C6H16O14 (P-1), -1.5% biaxial strain in the (001) plane, other dimensions held by LDA => calculated smallest direct gap 5.801 eV
Hg4 Mg3 Se2 Te5 (R3m) by EV93 => calculated smallest direct gap 0.280 eV
S1 Sb2 Se3 (Cm) by HSE06+D3 => calculated smallest direct gap 1.601 eV
CsRbPdH4 (I-4m2) by B1WC => calculated smallest direct gap 3.882 eV
C2 N4 O4 Te3 (C2/c) by LDA => calculated smallest direct gap 0.740 eV
He (Im-3m), at 2 GPa by SCAN0 => calculated smallest direct gap 23.56 eV
Al1 As3 Ga1 In3 P2 (Pm), -1.6% axial strain in the [001] direction by HSE06 => calculated smallest direct gap 1.107 eV, E(ε) − E(0) 2.280 meV atom⁻¹, uniaxial stress (+ tensile, − compressive) -1.829 GPa
C6H14N4O4S2 (P-1), 0.5 GPa by PBE0-1/3 => calculated smallest direct gap 5.155 eV
Al1 Ga7 S8 (P3m1), biaxial ε∥ = +1%, (0001) plane by rVV10 => calculated smallest direct gap 0.984 eV
Al3 N2 P1 (Cmc21), using the Ga3N2P cell parameters by HSE12s => calculated smallest direct gap 3.655 eV
Mo1 O8 V2 (C2/m), 2 GPa by HSE06 => calculated smallest direct gap 1.865 eV
gallium antimonate (C2/m) by HSE06 => calculated smallest direct gap 3.337 eV
Al5 B2 Ga1 N8 (P3m1) by r2SCANh => calculated smallest direct gap 4.656 eV
Hf2 S6 Se4 Sn3 (P3m1) by r2SCANh => calculated smallest direct gap 2.129 eV
Cd1 Hg2 S3 (Cc) by r2SCAN0 => calculated smallest direct gap 1.691 eV, median optical transition energy 6.345 eV
Ag2 Ba1 Mg1 Nb2 O8 (P-3), using the BaMgAg2As2O8 cell parameters by HSE06 => calculated smallest direct gap 4.651 eV